Calculated properties

PtIn2Te5 (P-3, no. 147) / r2SCAN+rVV10 / V/N 33.5 Å³ per atom